Within DFT-r2SCAN, amorphous In2O3 (in cells of 150 atoms) (remark: a learned potential made the glass) is found to have a proportion of O atoms with CN = 3 of 24 %, a proportion of O atoms with CN = 4 of 75 % and a proportion of O atoms with CN = 5 of 1 %.